At the ωB97M-V//ωB97X-D3(BJ) level, the gas-phase dissociation Ru(CO)2(tBu-dad) → Ru(CO)(tBu-dad) + CO (tBu-dad: 1,4-di-tert-butyl-1,4-diazabutadiene) (remark: not checked against measurements; a ground state's spin is unsure) shows a 0 K bond dissociation energy of 1.84 eV.